Simulation summary

α-cristobalite SiO2(101) surface with 4.9 single silanols/nm², etch step (*O)3Si(NH2) + H2O(g) → (*O)2Si(NH2)(OH) + *OH (H2O breaking the Si-O back bond), A_cell = 1.63 nm²
functional: r2SCAN+rVV10
highest occupied level of the slab (before the step, relative to vacuum): -7.46 eV
lowest unoccupied level of the slab (before the step, relative to vacuum): -1.41 eV
change in the cell's outward dipole (at the transition state, from the surface before the step): -0.05 e Å

OH-terminated Si(111) (one OH per top-layer Si), etch step (*Si)3Si(OH) + HCl(g) → (*Si)3SiCl + H2O(g) (HCl replacing OH), A_cell = 1.15 nm²
functional: r2SCAN+rVV10
remark: its k-points omit Γ, so the gap may be too wide
highest occupied level of the slab (before the step, relative to vacuum): -4.56 eV
lowest unoccupied level of the slab (before the step, relative to vacuum): -3.26 eV
highest occupied level of the slab (after the step, with any gaseous product gone, relative to vacuum): -4.80 eV
lowest unoccupied level of the slab (after the step, with any gaseous product gone, relative to vacuum): -3.49 eV

Cl-passivated Si(001)-2×1, reaction GeCl2(g) + Cl* → GeCl3* (insertion in a surface bond) at a surface Ge atom next to Si, A_cell = 2.36 nm²
functional: r2SCAN+rVV10
remark: its k-points omit Γ, so the gap may be too wide
highest occupied level of the slab (before the step, relative to vacuum): -6.40 eV
lowest unoccupied level of the slab (before the step, relative to vacuum): -4.56 eV

β-Si3N4(0001) with a mixed termination of 6.0 OH nm⁻² and 6.0 NH nm⁻², etch step (*N)2(*NH)Si(OH) + HCl(g) → (*N)(*NH)SiCl(OH) + *NH (HCl breaking the Si-N back bond (to *N)), A_cell = 1.50 nm²
functional: r2SCAN+rVV10
remark: one edge is a state of the slab's back; the surface is metastable, as it has a lower form
highest occupied level of the slab (before the step, relative to vacuum): -6.62 eV
lowest unoccupied level of the slab (before the step, relative to vacuum): -1.99 eV

Ge(100)-(2×1):Cl with one Cl per dimer atom, etch step (*Ge)2(*GeCl)GeCl + MeOH(g) → (*Ge)2(*GeCl)Ge(OCH3) + HCl(g) (MeOH replacing Cl), A_cell = 1.28 nm²
functional: r2SCAN+rVV10
remark: its k-points omit Γ, so the gap may be too wide
highest occupied level of the slab (before the step, relative to vacuum): -6.41 eV
lowest unoccupied level of the slab (before the step, relative to vacuum): -5.10 eV
highest occupied level of the slab (after the step, with any gaseous product gone, relative to vacuum): -6.18 eV
lowest unoccupied level of the slab (after the step, with any gaseous product gone, relative to vacuum): -4.85 eV

initially clean α-Al2O3(0001) surface with 0.7 O atoms per nm² each replaced by 2 F, 1.37 nm² slab cell
functional: r2SCAN+rVV10
highest occupied level of the slab (relative to vacuum): -7.02 eV
lowest unoccupied level of the slab (relative to vacuum): -1.80 eV

amorphous HfO2 with 6.7 OH per nm², inhibitor layer of imidazole (bound by imidazole + OH* → C3H3N2* + H2O), 1.19 nm² cell, 0.8 molecules per nm²
functional: r2SCAN+rVV10
remark: one patch of a glass that a learned potential made
highest occupied level of the slab (relative to vacuum): -5.75 eV
lowest unoccupied level of the slab (relative to vacuum): -1.81 eV